Compound	Space group	Case	measured	Theory	Calculated band gap [eV]
BiCuO2	P63/mmc	-	-	CAM-B3LYP	4.5
NaLa2TaO6	P21/c	+0.75% shear strain between [010] and [100]	-	r2SCAN meta-GGA	4.5
GaAl₂BAs₄	Pmm2	cell parameters taken from GaAl₂BP₄	-	HSE06 hybrid DFT	1.3
SnSiO4	I41/a	-	-	HSE06 hybrid DFT	4.0
LiNbO2	P63/mmc	-	-	WC	1.7
NaAgPtF₆	P312	-	-	DFT (PBEsol)	1.9
Mg2Zn3S5	Imm2	-	-	DFT (PBEsol)	2.4
RbMgSbI₆	P312	-	-	HSE06 hybrid DFT	3.2
LaIr2Al2B	P4/mmm	-	-	SCAN	0.0
Nb₂TaMo₂	I4/mmm	-	-	r2SCAN meta-GGA	0.0
In4GaBP6	C222	on the lattice of In4GaBAs6	-	r2SCAN meta-GGA	0.4
K₃LiO₂	Pn-3m	-	-	GW (G0W0@r²SCAN)	3.0
SiSn	P-6m2	biaxially strained by -0.8% in the (0001) plane	-	B3PW91	1.1
Na₂H₂ClF₃	Pm	biaxially strained by +3% in the (001) plane	-	sX-LDA	5.6
titanium nitride	P-6m2	-	TiN (phase not stated): band gap 0 eV (metallic, no gap)	HSE06 hybrid DFT	0.0
CsRb₃K₂Tl₂Te₄	Pm	-	-	HSE06 hybrid DFT	1.9